[r²SCAN+U] Y2Co(SO4)2(TeO3)2 [P-1]: mean on site force constant (Y) = 218 N/m, mean on site force constant (Co) = 191 N/m, mean on site force constant (Te) = 488 N/m, mean on site force constant (S) = 1231 N/m, mean on site force constant (O) = 302 N/m